According to DFT (r2SCAN), CoNi (space group R-3m) has a magnetization M of 1.24 Bohr magnetons per atom. When Co0.5Ni0.5 (alloy, fcc, Fm-3m) is measured, the saturation moment per atom is 1.173 μB (298 K).
At the DFT (PBE) level, an isolated sheet of VSeTe (on the lattice of MoSeTe) shows a magnetization M of 0.33 Bohr magnetons per atom.
At the DFT (LDA) level, Co₅Cu (space group P6̄2m, no. 189) (+1.2% uniaxial strain along [1-100]) shows a magnetization M of 1.28 Bohr magnetons per atom.
According to DFT (PBEsol), manganous oxide (space group P4₂/mmc, no. 131) (remark: not the ground state) has a magnetization M of 1.61 Bohr magnetons per atom.
According to DFT (PBEsol), Ru₂FeSn (space group Fm3̄m, no. 225) (-2.4% biaxial strain in the (001) plane) has a magnetization M of 1.02 Bohr magnetons per atom. Measurements on unstrained Ru2FeSn (Heusler, Fm-3m) find a saturation moment per atom of 0.825 μB (77 K, in a field of 7 kOe).
At the DFT (PBE) level, Ce2Pt2CdPb (space group Cm) (+1.5% biaxial strain in the (001) plane) shows a magnetization M of 0.23 Bohr magnetons per atom.
At the DFT (PBEsol) level, CdMnO2 (space group R-3m) (+2.4% biaxial strain in the (0001) plane, other dimensions held) shows a magnetization M of 1.24 Bohr magnetons per atom.
At the DFT (LDA) level, MnFeGaAs (space group P2₁, no. 4) (+1.5% biaxial strain in the (010) plane) shows a magnetization M of 0.78 Bohr magnetons per atom.
At the DFT (r2SCAN) level, AlWCo₆ (space group P4/mmm, no. 123) shows a magnetization M of 0.60 Bohr magnetons per atom.
At the DFT (PBEsol) level, MnFe₅ (space group P3̄m1, no. 164) shows a magnetization M of 1.90 Bohr magnetons per atom.
At the DFT (LDA) level, Sr2TiRuO6 (space group P4/mmm) (+1.5% shear strain between [100] and [001]) shows a magnetization M of 0.00 Bohr magnetons per atom.
At the DFT (r2SCAN) level, Li₆MnO₅ (space group I4mm, no. 107) shows a magnetization M of 0.25 Bohr magnetons per atom.
According to hybrid DFT (HSE06), AgCrSeTe (space group R3m, no. 160) (+3% biaxial strain in the (0001) plane) has a magnetization M of 0.75 Bohr magnetons per atom.
At the r2SCAN+rVV10 level, iron palladium (space group Pm3̄m, no. 221) (remark: not the ground state) shows a magnetization M of 1.78 Bohr magnetons per atom. Measurements on FePd (disordered fcc, Fm-3m) find a saturation moment per atom of 1.5 μB (298 K, atomically disordered).
At the SCAN level, ilmenite-type MnSnO3 (space group R-3) (+3% biaxial strain in the (0001) plane) shows a magnetization M of 0.00 Bohr magnetons per atom.
According to DFT (PBE), YFe₂B₂ (space group I4/mmm, no. 139) (-3% biaxial strain in the (100) plane) has a magnetization M of 0.26 Bohr magnetons per atom.